DFT results

formula & case & method & result \\
\hline
cubic yttrium sesquioxide & aluminum replacing yttrium, charge +1, spin 1/2, on the Y site with 6 O at a mean 2.28 Å, about C1 symmetry, nucleus: O with 1 Al at 1.87 Å and 3 Y at 2.39 to 2.57 Å, 2.77 Å from the atom with the most spin & HSE06 & p-orbital spin population in the atom's PAW sphere 0.074 electrons \\
polar orthorhombic (Pca21) ZrO2 with Al on 6.25% of the cation sites and Ta on 6.25% of the cation sites & clamped to the polar phase's (001) plane at 0% biaxial strain, in its own lowest orientation, one quasi-random Zr28Al2Ta2O64 cell & r2SCAN+rVV10 & mean atomic charge of Al from Bader analysis 2.60 e; mean atomic charge of Zr from Bader analysis 2.69 e; mean atomic charge of Ta from Bader analysis 3.04 e; mean atomic charge of O from Bader analysis -1.35 e \\